[PBEsol ΔSCF on r²SCAN geometries] 4H-SiC in P63mc, N on C's site next to P on Si's site, 4H polytype, charge 0, on the C site with 4 Si at 1.88 to 1.90 Å and the Si site with 4 C at 1.88 to 1.89 Å, atom: N with 3 Si at 1.78 Å, part of the defect (remark: such values missed their lab check): N 1s core-level binding energy shift relative to substitutional N on the C site in charge state +1 = -1.78 eV
[RPBE ΔSCF on r²SCAN+rVV10 geometries] bare RuAl(110), N atom (bonded to H and 2 C, and to Ru of the surface) of intact adsorbed HNEtMe, coverage 1.00 per nm² (remark: not checked against measurements): core-level N 1s binding-energy shift (relative to N bonded to H and 2 C in gaseous HNEtMe, after adding the adsorbate-free surface's work function) = 0.03 eV
[r²SCAN ΔSCF on r²SCAN+rVV10 geometries] amorphous Si3N4 slab terminated by NH2 (4.3 nm⁻²) and NH (4.3 nm⁻²), N atom (bonded to 2 C and Mo; 1.8 Å above the adsorbate-free surface's top heavy atom) of intact adsorbed Mo(NMe2)4, θ = 0.86 nm⁻² (remark: not checked against measurements; one small patch, and a learned potential made the glass; the surface is metastable, as it has a lower form; partly dissociated, with a bond stretched by over 18%; a bond of the surface opens): core-level N 1s binding-energy shift (relative to N bonded to 2 C and Mo in gaseous Mo(NMe2)4) = -0.47 eV, initial-state part of the N 1s shift (relative to N bonded to 2 C and Mo in gaseous Mo(NMe2)4) = 0.45 eV, final-state (screening) part of the N 1s shift (relative to N bonded to 2 C and Mo in gaseous Mo(NMe2)4) = -0.92 eV
[PBEsol ΔSCF on r²SCAN+rVV10 geometries] clean (100) surface of TiN, N atom (bonded to 2 C and Zr, and to Ti of the surface; one of 3 alike) of intact adsorbed Zr(NMe2)4, θ = 0.86 nm⁻² (remark: not checked against measurements; the hole is probably overscreened in this small cell): ΔBE(N 1s) vs. N bonded to 2 C and Zr in Zr(NMe2)4(g), after adding the work function Φ of the adsorbate-free surface = -0.94 eV
[HSE06 ΔSCF on r²SCAN+rVV10 geometries] OH-terminated α-cristobalite SiO2(101) bearing 4.9 single Si–OH groups per square nanometer, N atom (in a molecule with no bond to the surface; bonded to 2 C and Sn; accepting an H bond from O; one of 3 alike) of intact adsorbed Sn(NMe2)4, θ = 0.61 nm⁻² (remark: not checked against measurements): N 1s XPS peak shift in binding energy, referenced to the N site bonded to 2 C and Sn in the gas-phase TDMASn precursor = 1.21 eV
[HSE06 ΔSCF on r²SCAN geometries] wurtzite AlN in P63mc, Ti_{Al}-H_{i} associate, charge 0, atom: N with 3 Al at 1.87 to 1.92 Å and 1 Ti at 1.94 Å, 1.9 Å from the defect (remark: such values missed their lab check): N 1s core-level shift (CLS) referenced to the ideal bulk crystal = -0.07 eV
[r²SCAN ΔSCF on HSE06 geometries] Al2O3 on GaN(0001), N atom (bonded to 3 Ga at 1.93 to 1.97 Å and 1 Al at 1.98 Å; 3.5 Å from the defect's centre; 0.8 Å into the GaN from the interface at the N face (000-1) of GaN) at interstitial H (charge +1; 2.3 Å into the GaN from the interface at the N face (000-1) of GaN) in a stack (remark: atoms' shifts narrowly missed their lab check; one small model of the interface; the glass has partly ordered): N 1s XPS chemical shift relative to the average binding energy inside defect-free GaN = 0.41 eV
[HSE06 ΔSCF] SiO2 with an underlying Si3N4 layer, N atom (bonded to 3 Si at 1.72 to 1.91 Å; 1.9 Å from the defect's centre; 5.0 Å into the amorphous Si3N4 from the interface) at a Si dangling bond (backed by three N) (charge -1; 6.9 Å into the amorphous Si3N4 from the interface) in a stack (remark: atoms' shifts narrowly missed their lab check; one small model of the interface): nitrogen 1s binding energy minus its average over the interior of the amorphous Si3N4 lacking the defect = -1.21 eV
[HSE06 ΔSCF] HfO2 layer on the (0001) surface of GaN, N atom (bonded to 4 Ga at 1.92 to 1.96 Å; 1.6 Å into the GaN from the interface at the Ga face (0001) of GaN) in a stack (remark: atoms' shifts narrowly missed their lab check; one small model of the interface): N 1s binding energy shift relative to the average inside the GaN layer = 0.09 eV
[PBEsol ΔSCF on r²SCAN+rVV10 geometries] clean (0001) face of Al2O3 in the alpha phase, N atom (bonded to 2 N, and to Al of the surface) of intact adsorbed benzotriazole, θ = 0.73 nm⁻² (remark: not checked against measurements): core-level N 1s binding-energy shift (relative to N bonded to 2 N in gaseous benzotriazole) = 0.16 eV
[PBEsol ΔSCF on r²SCAN+rVV10 geometries] amorphous InGaZnO4 with 6.9 OH per nm², N atom (in C10H31N5Ta; bonded to 2 C and Ta; one of 3 alike) of reacted Ta(NMe2)5 (turned into C10H31N5Ta (with H from the slab, on Ga and O)), coverage 0.86 per nm² (remark: not checked against measurements; one small patch, and a learned potential made the glass; the surface is metastable, as it has a lower form; other products may be lower): core-level N 1s binding-energy shift (relative to N bonded to 2 C and Ta in gaseous Ta(NMe2)5, the mean over its unlike such atoms) = 0.04 eV
[PBEsol ΔSCF on r²SCAN+rVV10 geometries] Si(100)-(2×1), with one H on each dimer atom, N atom (in C6H19AlN3; bonded to H, 2 C and Al) of reacted Al(NMe2)3 (turned into C6H19AlN3 (with H from the slab, on Si)), coverage 0.85 per nm² (remark: not checked against measurements; other products may be lower): Eb(N 1s) − Eb(1s of N bonded to 2 C and Al in gaseous Al(NMe2)3) = 1.95 eV